Simulation summary

the sodium zinc tin arsenide NaZn4SnAs2 (space group R-3m) was studied in PBEsol, where its phonon-limited resistivity at 300 K along the best direction equals 28.02 μΩ cm, its ratio of the highest to the lowest resistivity by direction equals 62.68, its phonon-limited resistivity at 77 K by Ziman's formula equals 9.43 μΩ cm, its rise of the phonon-limited resistivity with temperature at 300 K equals 0.34 % per K, its Drude lifetime of the electrons at 300 K equals 7.5 fs and its plasma energy in PBEsol equals 3.94 eV.
Within PBEsol, MoAs2 (space group C2/m) is found to have a phonon-limited resistivity at 300 K along the best direction of 28.78 μΩ cm, a ratio of the highest to the lowest resistivity by direction of 4.04, a phonon-limited resistivity at 77 K by Ziman's formula of 6.63 μΩ cm, a rise of the phonon-limited resistivity with temperature at 300 K of 0.37 % per K, a Drude lifetime of the electrons at 300 K of 11.1 fs and a plasma energy in PBEsol of 2.93 eV.
Within PBEsol, Lu4SnCN2 (space group P3m1) is found to have a phonon-limited resistivity at 300 K along the best direction of 25.99 μΩ cm, a ratio of the highest to the lowest resistivity by direction of 72.79 and a resistivity at 300 K of a square wire 8 nm wide of 37.0 μΩ cm.
Within PBEsol, the lutetium rhodium carbide LuRh3C (space group Pm-3m) is found to have a phonon-limited resistivity at 300 K along the best direction of 29.58 μΩ cm, a ratio of the highest to the lowest resistivity by direction of 1.00 and a resistivity at 300 K of a square wire 8 nm wide of 233.0 μΩ cm.